DFT results

formula, symmetry, system, theory, result
strontium oxide SrO, Pa-3, -, DD-r²SCANH with spin-orbit coupling, lowest direct band-to-band transition energy minus band gap in DD-r2SCANH 0.00 eV
Ba4SrO5, I4/m, -, DFT (r2SCAN), ΔHf -2.8 eV per atom
BeCN2, P21/c, -, hybrid DFT (HSE06), calculated direct band gap 3.07 eV
TiW2Ni, P4/nmm, -, DFT (r2SCAN), average volume per atom 15 Å^3/atom
BAsO3, P21/c, -, "the learned potential PET-MAD, at its own relaxed structure and not DFT's", MLIP-relaxed volume 14.14 Å^3/atom; MLIP formation energy (MLIP-relaxed structures) -1.860 eV per atom; MLIP energy above competing phases (MLIP-relaxed structures) 45 meV atom⁻¹
Cs5CI4, P-1, -, DFT (r2SCAN), G-modulus 6 GPa; E-modulus 14 GPa
Hg3Cd4Te6I2, P3m1, (21-30) slab, r²SCAN+rVV10, surface energy 0.3 J m-2
Mn2Ti3N5, P4/mmm, -, DFT (r2SCAN), crystallographic density Dx 5.72 g/cm^3; decomposition energy (negative if stable) 3 meV atom⁻¹; cohesive energy of the solid 5.85 eV per atom; N(EF) 0.36 per eV per atom